Crystal  Space group  System  Functional  Remark  Result
hexagonal La2O3  P-3m1  Zn on La's site, charge +1, spin 1, about Cs symmetry, nucleus: La with 7 O at 2.35 to 2.81 Å, 2.76 Å from the atom with the most spin, mean of 2 alike  PBEsol on HSE06 geometries  a lower, rearranged state exists  net spin on the atom (in its Voronoi cell) -0.005 electrons
trigonal Nb2N  P-31m  Cl trapped at a vacancy of N, the lowest of the inequivalent N sites, Cl next to 6 Nb  r2SCAN+rVV10 on rescaled r2SCAN geometries  not checked against measurements; the lowest interstitial has a host atom off its site, which may take a high barrier to reach; in the undisturbed crystal it would dissolve less, bind to vacancies more strongly and perhaps move faster  binding energy of interstitial Cl to the vacancy (positive if they attract, without zero-point energy) 2.30 eV; binding energy of interstitial Cl to the vacancy (positive if they attract, with zero-point energy from r2SCAN) 2.30 eV